Calculated properties

Crystal; Space group; Case; Theory; Remark; Result
Ga/Ta-codoped ZrO2 in the antipolar Pbca phase, 6.25 cation% Ga and 6.25 cation% Ta; -; zero pressure, one Zr28Ga2Ta2O64 SQS; r²SCAN; not checked against measurements; "pseudocubic short-axis length 5.017 angstrom; median of the three pseudocubic lattice parameters 5.076 angstrom; largest of the three pseudocubic cell lengths 5.242 angstrom"
bare W(110) versus methylated amorphous SiO2 (a model of SiOCH), with 2.8 Si-CH3 and 1.4 OH per nm²; -; "initial uptake of bis(ethylcyclopentadienyl)ruthenium after the inhibitor 3-hexyne (100 Pa; a full layer wherever it stays), precursor at 10 Pa"; transition-state theory on optB88-vdW//r2SCAN+rVV10 (no better than guessing on published processes); "r2SCAN+rVV10 missed its lab check on sticking probabilities; first steps on ideal surfaces, not a film's selectivity; one patch of a glass that a learned potential made; the slab may have a lower form; this approach missed its lab check on selectivity; uptake on SiOCH may be too high; uptake on W(110) is rough"; "log10 of the uptake rate ratio of W(110) to SiOCH at 250 °C -0.7; log10 of the uptake rate ratio of W(110) to SiOCH at 350 °C -1.5"
alpha-quartz SiO2; P3221; C on Si's site next to Sn on Si's site, charge 0, atom: C with 4 O at 1.39 to 1.40 Å, part of the defect; HSE06 ΔSCF on r2SCAN geometries; such values missed their lab check; C 1s core-level shift with respect to C_Si in the 0 charge state -0.39 eV
gas-phase VO homolysis to V and O; -; -; PBE0-D3(BJ)//ωB97X-D3(BJ); "not checked against measurements; a ground state's spin is unsure"; dissociation energy at 0 K 6.59 eV
Al2 C1 Ta3; No. 213; at the r2SCAN equilibrium geometry; r2SCAN + spin-orbit coupling + Boltzmann transport with a constant mean free path; the same calculation in r2SCAN missed its lab check; "Hall carrier concentration nH at 295 K (from the magnitude of the mean RH) 0.377 ×10²² cm⁻³; Hall mobility per nm of mean free path at 295 K 4.35 cm²/Vs"
4H-SiC; P63mc; P on C's site next to a vacancy of Si, on the hexagonal site of Si and the quasi-cubic site of C, net spin 0 μB at charge -1 and 1 μB at charge -2, in a metastable form at charge -2; DD-r2SCAN; the same atoms are lower as another defect; "(-/2-) defect level above the top of the valence band 2.64 eV; (-/2-) defect level below the bottom of the conduction band 0.86 eV"
Ga2O3 in the amorphous state; -; "Ga atom (bonded to 5 O; 3.96 Å from the defect) at interstitial H (charge +1; as a hydroxyl; nearest metals Ga at 2.3 Å, Ga at 2.4 Å, Ga at 2.4 Å, Ga at 2.8 Å and Ga at 3.0 Å)"; LAK on r2SCAN geometries; "such values missed their lab check; a learned potential made the glass; the sign means little, as η is near 1"; ⁷¹Ga NMR quadrupolar coupling parameter C_Q 9.5 MHz
[In(C2H8N2)2(H2O)2]3+ in water; -; "octahedral, singlet, ligand bound by 4 amine N; ligand, in any protonation state: ethylenediamine"; ωB97M-V/SMD//B3LYP-D4 with 12 explicit outer waters; -; net IAO charge on the outer-sphere waters 0.50 e
process HOCl + Ge(OH)2(SiH3)2 → HCl + Ge(OH)2(SiH3)(OSiH3) in the aqueous phase; -; 1 M undissociated species in pure water, implicit solvent only; ωB97M-V/C-PCM//B3LYP-D4; checked against only a few measurements; reaction free energy at 25 °C -375.1 kJ mol⁻¹
C; No. 227; Cu substitutional (Cu_C), charge 0, spin 3/2, about Td symmetry, nucleus: C with 4 C at 1.54 to 1.55 Å, 2.96 Å from the atom with the most spin, mean of 12 alike; r2SCAN on HSE06 geometries; in a test radical the isotropic part was over 25% off the all-electron value; "¹³C isotropic hyperfine parameter a_iso 2.73 MHz; ¹³C anisotropic hyperfine parameter b (A∥ = a + 2b) -0.39 MHz"
clean α-Al2O3(0001); -; "surface Al atom (bonded to 3 O, and to Cl of the adsorbate; 0.5 Å above the adsorbate-free surface's top heavy atom) beside reacted SnCl4 (split into Cl3Sn (on Al and O) and Cl (on Al)), surface coverage 0.73 nm⁻²"; PBEsol ΔSCF on r2SCAN+rVV10 geometries; "its lab check passed, but had no case like this; its calibration, in a metal, may not carry over; other products may be lower"; Al 2p3/2 core ionization energy (relative to the vacuum level of the surface with no adsorbate, calibrated using one experimental peak) 77.78 eV
O_i defect in amorphous In-Ga-Zn oxide, cation ratio In:Ga:Zn = 3:2:1; -; at a site where it rests at charge 0 as a peroxide ion, with O bonded to Ga at 1.97 Å, Ga at 2.02 Å, Zn at 2.15 Å, and O bonded to In at 2.18 Å, Zn at 2.24 Å, Fermi level at the conduction band minimum, against ½O2; HSE06; "a learned potential made the glass; not checked against measurements, and a related check on crystals missed; a single hole may be bound too weakly; one site in one model"; charged-state formation energy (q = -1) 0.82 eV